DFT results

Al₆Co₂Ni₃Rh [Amm2, No. 38], neutral Al-on-Ni antisite (site 2 of 3), 24 atoms/cell by r²SCAN+rVV10 => DOS spin polarization near EF 3.66 %, total magnetization of the cell 2.63 μ_B, largest local spin magnetic moment μ_spin 0.811 μ_B